When the neutral Ni self-interstitial in CoNi<sub>2</sub>Si<sub>6</sub> (Immm, #71) (36-atom cell, from the pure elements) is calculated with PBEsol, the formation energy E<sub>f</sub> is 0.6 eV.